According to GGA-PBEsol, the Cr₃Te₂Se(112̄0) surface in P6̄m2, #187 (7.6 Å thick layer) has an average nearest-neighbor distance ⟨dNN⟩ of 2.636 angstrom, a geometric slab thickness excluding atomic radii of 6.189 angstrom and a minimum atomic pair distance r_min of 2.522 angstrom.
At the GGA-PBEsol level, a sheet of InGaSe2 shows an average nearest-neighbor distance ⟨dNN⟩ of 2.491 angstrom, a z_max − z_min of the atomic positions of 5.115 angstrom, an a-axis length of 3.853 angstrom, a lattice parameter b of 6.700 angstrom, a mean nearest-neighbour (NN) distance of indium for a coordination number of 4 of 2.632 angstrom and a mean nearest-neighbour (NN) distance of gallium for a coordination number of 4 of 2.498 angstrom.
At the r²SCAN level, the (001) surface of SrSi2 in P4132 (6.5 Å film) shows an average nearest-neighbor distance ⟨dNN⟩ of 2.625 angstrom, a geometric slab thickness excluding atomic radii of 5.188 angstrom and a minimum atomic pair distance r_min of 2.335 angstrom.
At the GGA-PBEsol level, the (001) surface of Ti2C in Fd-3m (4.3 Å film) shows an average nearest-neighbor distance ⟨dNN⟩ of 2.077 angstrom, a geometric slab thickness excluding atomic radii of 2.302 angstrom and a minimum atomic pair distance r_min of 2.068 angstrom.
According to GGA-PBE, the rhombohedral elemental bismuth(101̄1) surface (15.1 Å thick layer) has an average nearest-neighbor distance ⟨dNN⟩ of 3.112 angstrom, a geometric slab thickness excluding atomic radii of 13.36 angstrom and a minimum atomic pair distance r_min of 3.110 angstrom.
At the GGA-PBEsol level, the TaNbCN(112̄0) surface in R3m, #160 (9.4 Å thick layer) shows an average nearest-neighbor distance ⟨dNN⟩ of 2.101 angstrom, a geometric slab thickness excluding atomic radii of 7.794 angstrom and a minimum atomic pair distance r_min of 2.031 angstrom.
According to GGA-PBEsol, the (010) surface of FePdNi in Imm2 (8.8 Å film) has an average nearest-neighbor distance ⟨dNN⟩ of 2.484 angstrom, a geometric slab thickness excluding atomic radii of 7.093 angstrom and a minimum atomic pair distance r_min of 2.425 angstrom.
At the r²SCAN level, the intermetallic ZrCoBi(110) surface in F4̄3m, #216 (8.8 Å thick layer) shows an average nearest-neighbor distance ⟨dNN⟩ of 2.534 angstrom, a geometric slab thickness excluding atomic radii of 7.101 angstrom and a minimum atomic pair distance r_min of 2.382 angstrom.
At the GGA-PBEsol level, a (010)-oriented surface of cesium potassium rubidium sulfide (Cs₂KRbS₆) in Cm, #8 (15.3 Å thick layer) shows an average nearest-neighbor distance ⟨dNN⟩ of 2.548 angstrom, a geometric slab thickness excluding atomic radii of 14.59 angstrom and a minimum atomic pair distance r_min of 2.057 angstrom.
At the rev-vdW-DF2 level, a sheet of Ge2SSe in Pmc21 (1 layer) shows an average nearest-neighbor distance ⟨dNN⟩ of 2.468 angstrom, a z_max − z_min of the atomic positions of 2.504 angstrom, an a-axis length of 3.831 angstrom and a lattice parameter b of 4.284 angstrom.
According to GGA-PBEsol, the wurtzite-derived magnesium germanium nitride(100) surface (13.8 Å thick layer) has an average nearest-neighbor distance ⟨dNN⟩ of 1.877 angstrom, a geometric slab thickness excluding atomic radii of 12.11 angstrom and a minimum atomic pair distance r_min of 1.757 angstrom.
At the PBE+D3(BJ) level, a nanosheet of tantalum molybdenum sulfide (Ta₄MoS₁₀) in Cm, #8 (1-layer) shows an average nearest-neighbor distance ⟨dNN⟩ of 2.449 angstrom, a z_max − z_min of the atomic positions of 3.165 angstrom, an a-axis length of 3.280 angstrom and a lattice parameter b of 28.48 angstrom.
According to GGA-PBE, a (112̄0)-oriented surface of titanium molybdenum nitride (TiMoN₂) in P6̄m2, #187 (5.7 Å thick layer) has an average nearest-neighbor distance ⟨dNN⟩ of 2.047 angstrom, a geometric slab thickness excluding atomic radii of 4.202 angstrom and a minimum atomic pair distance r_min of 1.984 angstrom.
According to GGA-PBEsol, the (110) surface of AgCuIn6 in C2/m (7.8 Å film) has an average nearest-neighbor distance ⟨dNN⟩ of 2.706 angstrom, a geometric slab thickness excluding atomic radii of 6.381 angstrom and a minimum atomic pair distance r_min of 2.655 angstrom.
At the GGA-PBE level, the ordered Sc₀.₅Ga₀.₅N(112̄0) surface in P3m1, #156 (5.1 Å thick layer) shows an average nearest-neighbor distance ⟨dNN⟩ of 1.947 angstrom, a geometric slab thickness excluding atomic radii of 3.484 angstrom and a minimum atomic pair distance r_min of 1.872 angstrom.
At the GGA-PBEsol level, a (11-20) film of AlCu (about 8 Å thick, with Co for the outermost Al) shows an average nearest-neighbor distance ⟨dNN⟩ of 2.392 angstrom, a z_max − z_min of the atomic positions of 6.114 angstrom and a nearest-neighbour distance from a substitution site to the rest of the slab of 2.290 angstrom.